Computed values

BiVBr6, 2D slab, uniaxially strained by +3% along a shortest lattice vector; DFT-PBEsol; VBM depth below vacuum 5.53 eV